First-principles data

compound  symmetry  system  theory  remark  result
BMn6Si2  P-62m, hexagonal  (21-31) surface  DFT (r2SCAN)  -  surface energy 2.06 J/m2
Co3Li4Nb2O16Ti3  Cm, monoclinic  -  Boltzmann equation in r2SCAN+U  without scattering by spins  ratio of the best direction's lattice thermal conductivity to the worst's at 300 K by the Boltzmann equation in r2SCAN+U 1.52; lattice thermal conductivity in its worst direction at 300 K by the Boltzmann equation in r2SCAN+U 2.55 W/(m K); mean lattice thermal conductivity at 300 K by the Boltzmann equation in r2SCAN+U 3.15 W/(m K); mean lattice thermal conductivity in r2SCAN+U at 300 K in grains of 50 nm 2.2 W/(m K)
D023-Ga3Zr  -  -  DFT (r2SCAN)  -  width of the hyperbolic range of photon energy 0.00 eV; chroma C* 2; lightness L* 82; redness a* -2; yellowness b* 0.0; least plasma energy over polarisations 3.65 eV
calcium scandium manganese silicide Ca2ScMn6Si6  I4/mmm, tetragonal  -  DFT (r2SCAN)  -  ratio of the second-greatest to the greatest of the three principal plasma energies 1; share of sunlight that a flat surface absorbs 53 %; transmittance of daylight through a film 200 nm thick 0.00 %; plasmonic quality −ε1/ε2 at 555 nm 0.00; reflectance at 555 nm 53 %; contrast of the reflectance between polarisations at 555 nm 5 points
Cu2GeS2Te  Imm2, orthorhombic  -  DFT (r2SCAN)  -  bulk modulus 71 GPa
S4Sc5Si  I4/m, tetragonal  -  a learned potential, quasi-harmonic to first order, on a structure that the potential relaxed and DFT didn't  -  mean linear thermal expansion at 300 K by a learned potential 11.4 10⁻⁶/K; mean linear thermal expansion from 300 to 1000 K by a learned potential 12.4 10⁻⁶/K; mean Grüneisen parameter at 300 K by a learned potential 1.64; thermal pressure coefficient at 300 K by a learned potential 3.37 MPa/K; thermal expansion along a at 300 K by a learned potential 11.4 10⁻⁶/K; thermal expansion along b at 300 K by a learned potential 11.4 10⁻⁶/K
Mn3FeAl4  P4/mmm  -  DFT (r2SCAN)  -  magnetic moment 0.07 μB/atom
La4Ce7O20  P-1  -  hybrid DFT (HSE06)  -  computed band gap 3.58 eV
MgSn2Sb2  Cmc21  (010) surface  r2SCAN+rVV10  -  work function 4.25 eV
Ca7N2Sb3  I4/mmm, tetragonal  -  DFT (r2SCAN)  -  width of the hyperbolic range of photon energy 0.00 eV; chroma C* 11; lightness L* 54; redness a* -2; yellowness b* -11; least plasma energy over polarisations 1.41 eV
As2Ca3La2O12Sr  P1, triclinic  -  r2SCANh  -  electronic permittivity 3.78; lowest optical vibration at Γ 95 cm⁻¹; highest vibration at Γ, with the longitudinal shift 736 cm⁻¹
Pd7AuAs2  I4/mmm  -  anisotropic Eliashberg theory in PBEsol  -  superconducting temperature by anisotropic Eliashberg theory 0.0 K
silver mercury indium sulfide AgHg2InS4  I-42m, tetragonal  -  DFT (r2SCAN)  -  bulk modulus 59 GPa
thallium magnesium fluoride Tl2MgF4  I4/mmm, tetragonal  -  hybrid DFT (HSE06)  -  computed least direct gap 4.70 eV; computed band gap with spin-orbit coupling 4.49 eV
magnesium hafnium boride MgHfB4  P6/mmm, hexagonal  -  DFT-PBEsol  -  density 7.01 g/cm³; energy above competing phases 33 meV/atom; states at Fermi level 0.12 per eV per atom
barium iridium oxide Ba3IrO6  C2/m, monoclinic  -  an independent-particle absorption spectrum (r2SCAN, shifted to HSE06's gap)  -  long-wave birefringence by independent particles 0.070; spread of the onset of absorption between polarisations 0.07 eV; long-wave refractive index by independent particles 2.27; electronic permittivity by independent particles 5.14; limiting solar efficiency of a film 50 nm thick 7.6 %; computed height of the onset of absorption above the band gap 0.38 eV
La2FeAlO6  P21/c  temperature: 300  Boltzmann equation in r2SCAN+U  -  mean width of the phonons, as a share of their frequency, in r2SCAN+U at 300 K 2.8 %; share of the lattice thermal conductivity that is tunnelling between modes at 300 K by the Boltzmann equation in r2SCAN+U 14.39 %
magnesium manganese titanium sulfide MgMnTiS4  Imma, orthorhombic  -  time-dependent r2SCAN  -  main peak of electron energy loss by TDDFT 19.9 eV
magnesium indium selenide Mg2In2Se5  P-3m1, trigonal  -  hybrid DFT (HSE06)  -  computed least direct gap 1.42 eV
Ca-In compound CaIn2  P63/mmc, hexagonal  (10-12) surface  DFT (r2SCAN)  -  surface energy 0.78 J/m2
Ag2MgSiTe4  I-42m  -  Boltzmann equation in r2SCAN  -  share of the lattice thermal conductivity that is tunnelling between modes in r2SCAN at 300 K 7.48 %; ratio of the best direction's lattice thermal conductivity to the worst's at 300 K by the Boltzmann equation in r2SCAN 1.39; lattice thermal conductivity in its worst direction at 300 K by the Boltzmann equation in r2SCAN 0.95 W/(m K); mean width of the phonons, as a share of their frequency, in r2SCAN at 300 K 3.9 %; mean lattice thermal conductivity at 300 K by the Boltzmann equation in r2SCAN 1.20 W/(m K)
Ta-Ni-Al compound TaNi4Al3  Im-3m, cubic  -  r2SCAN, Reuss's bound at 300 K  -  Reuss bulk modulus at 300 K by r2SCAN 181.2 GPa
lutetium bismuth oxide LuBiO3  R3c, rhombohedral  -  DFT (r2SCAN)  -  lattice thermal conductivity in its best direction at 300 K by the Boltzmann equation in r2SCAN 3.58 W/(m K)
calcium beryllium phosphide CaBe2P2  P-3m1, trigonal  -  DFT (r2SCAN)  -  volume 16.0 Å³/atom